First-principles data

| formula | theory | remark | segregation energy of the defect from the NiSi lattice interior (negative = trapped at the boundary) [eV] |
|---|---|---|---|
| diffusion of the pair of substitutional S and a vacancy on Ni sites along the (110) twin boundary in MnP-type NiSi | DFT-PBEsol | not checked against measurements | -0.85 |